DFT results

PBE+U gives NiV3O6F2 (Amm2) a net magnetization of 0.42 Bohr magnetons per atom.

LDA predicts that Ag4Cu3Al (Pmm2) has an average DOS within approximately ±0.2 eV of the Fermi level of 0.285 states/eV per atom.

PBE predicts that Ag2InGaTe4 (Aem2) has a formation energy of -0.26 eV per atom.

r2SCAN predicts that wurtzite-stannite MgCu2SiSe4 (-1.5% uniaxial strain along [100]) has a calculated lowest direct bandgap of 1.359 eV.